DFT results

Hf3SiC (Cmcm), (110) surface, 9.7 Å film
functional: rev-vdW-DF2
density of states N(E) averaged over approximately E_F ± 0.2 eV: 0.597 states/eV per atom

NiAgCu4Al2 (R3m), (11-20) surface, 8.3 Å film
functional: r2SCAN meta-GGA
remark: doubtful
density of states N(E) averaged over approximately E_F ± 0.2 eV: 0.382 states/eV per atom

W4VNb5 (No. 123), (101) facet, 12.5 Å film
functional: GGA-PBEsol
density of states N(E) averaged over approximately E_F ± 0.2 eV: 1.005 states/eV per atom

CuNiSr2 (No. 160), (11-20) facet, 4.2 Å film
functional: r2SCAN meta-GGA
density of states N(E) averaged over approximately E_F ± 0.2 eV: 0.757 states/eV per atom

Au8Pd (No. 139), (110) facet, 18.2 Å film
functional: HSE06 hybrid DFT
density of states N(E) averaged over approximately E_F ± 0.2 eV: 0.254 states/eV per atom

Ag2CaGeSi (No. 107), (100) facet, 6.4 Å film
functional: HSE03
density of states N(E) averaged over approximately E_F ± 0.2 eV: 0.292 states/eV per atom

Sn2Ti2Sc2O (No. 139), (100) facet, 8.2 Å film
functional: DFT-LDA
density of states N(E) averaged over approximately E_F ± 0.2 eV: 1.209 states/eV per atom

AlCu2Ni (No. 139)
functional: GGA-PBEsol
density of states N(E) averaged over approximately E_F ± 0.2 eV: 0.430 states/eV per atom
avg. Fermi velocity v_F: 6.850 10⁵ m/s

Ta2TiTe4 (No. 12), (110) facet, 10.4 Å film
functional: GGA-PBEsol
density of states N(E) averaged over approximately E_F ± 0.2 eV: 0.610 states/eV per atom
spin polarisation near the Fermi level: 6.92 %
largest atomic spin magnetic moment: 0.739 μB

ScGe2 (No. 63), (001) facet, 5.7 Å film
functional: BEEF-vdW
density of states N(E) averaged over approximately E_F ± 0.2 eV: 0.604 states/eV per atom

ZnCu2Au (No. 25), (110) facet, 8.7 Å film
functional: HSE06 hybrid DFT
remark: doubtful
density of states N(E) averaged over approximately E_F ± 0.2 eV: 0.267 states/eV per atom

Bi4Pt2Rh (No. 12), (001) facet, 18.2 Å film
functional: r2SCAN+D3(BJ)-ATM
density of states N(E) averaged over approximately E_F ± 0.2 eV: 0.496 states/eV per atom

B2 IrYb
functional: HSEsol
remark: doubtful
density of states N(E) averaged over approximately E_F ± 0.2 eV: 1.551 states/eV per atom

PtLa (No. 225), (110) facet, 8.4 Å film
functional: HSE06 hybrid DFT
density of states N(E) averaged over approximately E_F ± 0.2 eV: 0.563 states/eV per atom

PdTa5 (No. 65), (100) facet, 9.2 Å film
functional: r2SCAN-L
density of states N(E) averaged over approximately E_F ± 0.2 eV: 1.111 states/eV per atom

AuV8 (No. 139), (101) facet, 11.6 Å film
functional: r2SCAN+D3(BJ)-ATM
density of states N(E) averaged over approximately E_F ± 0.2 eV: 1.160 states/eV per atom

SnIrCa (No. 129)
functional: DFT-LDA
density of states N(E) averaged over approximately E_F ± 0.2 eV: 0.491 states/eV per atom

Ru5Nb3Ti2, slab cut parallel to the (100) plane, about 13 Å thick ({211} on the underlying cubic axes), with Ni for the outermost Ru
functional: GGA-PBEsol
density of states N(E) averaged over approximately E_F ± 0.2 eV: 0.636 states/eV per atom

Al8Ru (No. 139), (100) facet, 12.6 Å film
functional: DFT-LDA
density of states N(E) averaged over approximately E_F ± 0.2 eV: 0.424 states/eV per atom

AgPd2Sr2 (No. 127), (100) facet, 7.4 Å film
functional: r2SCAN+SOC
remark: doubtful
density of states N(E) averaged over approximately E_F ± 0.2 eV: 0.335 states/eV per atom

AgCoZr4 (No. 123)
functional: vdW-DF-C09
density of states N(E) averaged over approximately E_F ± 0.2 eV: 0.753 states/eV per atom
largest atomic spin magnetic moment: 0.000 μB

WTa5 (No. 123), (110) facet, 9.2 Å film
functional: GGA-PBEsol
remark: doubtful
density of states N(E) averaged over approximately E_F ± 0.2 eV: 1.010 states/eV per atom

Mo2TaTi (No. 63), (010) facet, 8.9 Å film
functional: HSE03
density of states N(E) averaged over approximately E_F ± 0.2 eV: 0.900 states/eV per atom

Sn2IrRhBa (No. 129)
functional: OFR2
density of states N(E) averaged over approximately E_F ± 0.2 eV: 0.751 states/eV per atom

La2GdO3 (No. 164)
functional: HSEsol
density of states N(E) averaged over approximately E_F ± 0.2 eV: 0.382 states/eV per atom
spin polarisation near the Fermi level: -1.00 %
largest atomic spin magnetic moment: 6.989 μB

LaRhSb2, (100) film, about 13 Å thick (on the ordered crystal's own axes), with Lu for the outermost La
functional: GGA-PBEsol
density of states N(E) averaged over approximately E_F ± 0.2 eV: 0.680 states/eV per atom

Au3Y2Ca (No. 123)
functional: r2SCAN+SOC
density of states N(E) averaged over approximately E_F ± 0.2 eV: 0.559 states/eV per atom

Cu2InSn (Pmmn)
functional: HISS+SOC
density of states N(E) averaged over approximately E_F ± 0.2 eV: 0.277 states/eV per atom

AlZn2Cu (No. 139), (100) facet, 5.6 Å film
functional: rev-vdW-DF2
remark: doubtful
density of states N(E) averaged over approximately E_F ± 0.2 eV: 0.337 states/eV per atom

CuPd2Sc (No. 139), (100) facet, 10.1 Å film
functional: HSEsol
density of states N(E) averaged over approximately E_F ± 0.2 eV: 0.272 states/eV per atom

Al2CuNiRu (No. 107), (100) facet, 5.9 Å film
functional: r2SCAN meta-GGA
density of states N(E) averaged over approximately E_F ± 0.2 eV: 0.694 states/eV per atom

Mg5VRh6 (Cmmm), (010) surface, 12.9 Å film
functional: GGA-PBEsol
density of states N(E) averaged over approximately E_F ± 0.2 eV: 0.466 states/eV per atom